Calculated properties

According to r2SCAN+rVV10, BaY$_2$Se$_4$ [Cmcm, No. 63] has an effective electron mass in the a direction of 0.27 m0, a m$_e$*[010] of 0.61 m0 and an electron mass parallel to the c-axis of 1.1 m0.